DFT results

Calculations on W2MoSi6 [C222] (-1.2% biaxial strain in the (100) plane) with PET-OMAD-S (machine-learned potential) yield an E(ε) − E(0) of 5.403 meV atom⁻¹ and a mean in-plane stress σ∥ (positive = tensile) of -5.713 GPa.